transition-state theory on ωB97M-V//r2SCAN+rVV10 gives the reaction Cl* + MoO2Cl2 → MoO2Cl3* (bound by one of its O in the place of that Cl) on chlorinated monoclinic HfO2(-111), with 2.3 terminal Cl and 6.9 bridging Cl per nm² (1.31 nm² cell, gas at 10 Pa) (remark: r2SCAN+rVV10 missed its lab check on sticking probabilities; includes the strain of a crowded layer) an Arrhenius activation energy referenced to the adsorbed state at 250 °C of 0.65 eV, a log10 k_fwd (k_fwd in s⁻¹, adsorbed reactant) at 250 °C of 5.2, a log10 of the rate constant of the reverse reaction in s⁻¹ at 250 °C of 7.9 and a log10 of the forward rate per site in s⁻¹ at 250 °C, ignoring the reverse reaction of -3.2.